interstitial fluorine impurity at the Σ5 (310)[001] symmetric tilt grain boundary of CsCl-type RhAl, lowest-energy interstitial site, one solute atom per 0.84 nm²
functional: r2SCAN
remark: not checked against measurements
E_seg relative to a bulk RhAl interstitial site (negative = bound): -3.21 eV